Computed values

1. Na3Se4Ta in I-42m, No. 121, pressure: 1.5 GPa: DFT-r2SCAN volumetric strain -5.928 %
2. double perovskite GeLa2MgO6, pressure: 10 GPa: DFT-HSE06 volumetric strain -5.192 %
3. L11 CuPt in R-3m, No. 166, pressure: 3 GPa: DFT-r2SCAN volumetric strain -1.326 %
4. S5Se5Sn2Ti3 in P3m1, No. 156, pressure: 6 GPa: r2SCAN+D3(BJ) volumetric strain -11.36 %
5. BiSbSc2 in P6_3/mmc, No. 194, pressure: 2 GPa: DFT-r2SCAN volumetric strain -2.804 %
6. MgSSeZn in R3m, No. 160, pressure: 0.5 GPa: DFT-r2SCAN volumetric strain -0.794 %
7. InGa2PSb2 in P3m1, at 2 GPa: DFT-r2SCAN volumetric strain -3.367 %
8. h-MgO in P63/mmc, at 4 GPa: DFT-r2SCAN volumetric strain -2.652 %
9. AlB2N2P in I-4m2, No. 119, pressure: 10 GPa: DFT-r2SCAN volumetric strain -4.083 %
10. GaAlN2 in R-3m, at 1.5 GPa: DFT-r2SCAN volumetric strain -0.570 %
11. Ca4ClIN2 in P-6m2, No. 187, pressure: 2 GPa: DFT-HSE06 volumetric strain -3.188 %
12. In5N4P in R3m, No. 160, pressure: 5 GPa: DFT-r2SCAN volumetric strain -3.878 %
13. α-KrF2 in I4/mmm, at 2 GPa: HSE06+D3 volumetric strain -13.39 %
14. α-quartz silica, pressure: 3 GPa: DFT-r2SCAN volumetric strain -6.406 %
15. stannite Cu2SiTe4Zn, pressure: 6 GPa: DFT-HSE06 volumetric strain -8.659 %
16. Li2S3Si in Cmc2_1, No. 36, pressure: 6 GPa: DFT-r2SCAN volumetric strain -11.03 %
17. ZrSSe in P3m1, at 1.5 GPa: r2SCAN+D3(BJ) volumetric strain -4.030 %
18. Sr3SSe2 in P-3m1, at 1 GPa: DFT-r2SCAN volumetric strain -2.015 %
19. krypton in P6_3/mmc, No. 194, pressure: 2 GPa: HSE06+D3 volumetric strain -31.70 %
20. InAl4N5 in R-3m, at 4 GPa: DFT-r2SCAN volumetric strain -1.515 %
21. MoS2Se2V in P3m1, No. 156, pressure: 4 GPa: r2SCAN+D3(BJ) volumetric strain -6.778 %
22. SSe3Zn4 in P3m1, No. 156, pressure: 3 GPa: DFT-HSE06 volumetric strain -4.149 %
23. Ag2InGaTe4 in I-4, at 4 GPa: DFT-HSE06 volumetric strain -7.521 %
24. AlB2P3 in P3m1, No. 156, pressure: 8 GPa: DFT-r2SCAN volumetric strain -5.593 %